Computed values

MgSr5O6 (space group C2/m, no. 12) | GGA-PBEsol (remark: without LO-TO splitting) | maximum zone-center phonon frequency (no LO-TO splitting): 452 1/cm